Computed values

Task: estimate the DFT (r2SCAN) result for Zn₂AuNi₃ (space group P4/mmm).
Answer: CIELAB lightness 80, CIE 1976 a* coordinate 1, b* value 10 and metric chroma C*ab 10

Q: What does DFT (r2SCAN) give for GaIn₄Sr₅ (space group P4/mmm)?
A: The Ga-site Vzz is 1.10 ×10²¹ V/m², the EFG asymmetry (Ga) is 0.00, the absolute value of the nuclear quadrupole coupling constant of gallium is 4.56 MHz and the highest-frequency Ga NQR line is 2.28 MHz.

Q: What does hybrid DFT (HSE06) give for Co₂PoO₃Cl₂ (space group P2₁/m)?
A: The largest magnitude of the magnetisation integrated over one Co-centred atomic sphere is 2.58 μ_B.

Task: estimate the r²SCAN+rVV10 result for Ag₄SbSe₄ (space group C2/m).
Answer: B0 22 GPa